Computed values

When trigonal SnSi₄C₃Ge₂ (No. 156) is calculated with DFT (PBEsol), the unit cell dimension a is 3.468 Å and the length of lattice vector c is 14.71 Å.